Calculated properties

r2SCAN meta-GGA run on PbPd10Mn9 (space group P4/m, no. 83) finished: ΔEf = -0.47 eV/atom
r²SCAN+U run on Cs3NiO2(O2)2 (space group P1) finished: ΔEf = -1.09 eV/atom
r2SCAN meta-GGA run on TlLi3P2 (space group I-42d, no. 122) finished: ΔEf = -0.52 eV/atom
r2SCAN meta-GGA run on Sr2Ni3Sn3O12 (space group C2) finished: ΔEf = -1.83 eV/atom
r2SCAN meta-GGA run on Gd2CrO6 (space group I-42m) finished: ΔEf = -2.94 eV/atom
r²SCAN+U run on NbFe2NaO6 (space group R3, no. 146) finished: ΔEf = -2.21 eV/atom
r2SCAN meta-GGA run on GaTiZr (space group P6_3/mmc, no. 194) finished: ΔEf = -0.47 eV/atom
r²SCAN+rVV10 run on PdAgNaBr6 (space group R3, no. 146) finished: ΔEf = -0.64 eV/atom
DFT (PBE) run on Nb5Ti3 (space group Im-3m, no. 229) finished: ΔEf = 0.05 eV/atom
r2SCAN meta-GGA run on Co3MgB2 (space group P6_222, no. 180), no spin finished: ΔEf = -0.16 eV/atom
r2SCAN meta-GGA run on diyttrium tricarbide (Y2C3) (space group I-43d, no. 220) finished: ΔEf = -0.39 eV/atom
r2SCAN meta-GGA run on Th2AsN2 (space group C2/m, no. 12) finished: ΔEf = -1.75 eV/atom